DFT results

Compound  Symmetry  System  Functional  Result
Al3Rh3Ni2PdZn3  Imm2  -  AM05  computed VBM–CBM gap 0.0 eV
B4PAs2Sb  R3m  +1% biaxial strain in the (11-20) plane, other dimensions held  SevenNet-l3i5 (machine-learned potential)  lowest zone-centre optic mode frequency (negative when imaginary) 79.21 cm^-1
BaSr2ZrAl2O9  P-3m1  -0.5% biaxial strain in the (0001) plane  LDA  density of states within about 0.4 eV of the Fermi energy 0.631 states/eV per atom
HgZn5S4Te2  R3  +1.5% shear strain between [11-20] and [0001]  HSE06  mean NN distance 2.416 Å; d_min(Zn–first shell) 2.330 Å; longest Zn bond length in the first coordination shell 2.665 Å
Pb2SnS2Te  P-3m1  at 2 GPa  PBEsol  lowest zone-centre optic mode frequency (negative when imaginary) 45.74 cm^-1
ScBiAs2O8  Pnc2  -  evGW@r2SCAN  computed VBM–CBM gap 6.3 eV
Cs3TlF4  R3m  -  TM  mean atomic volume 25 Å³/atom
Ca6S5Se  C2/m  at 8 GPa  HISS  computed VBM–CBM gap 3.5 eV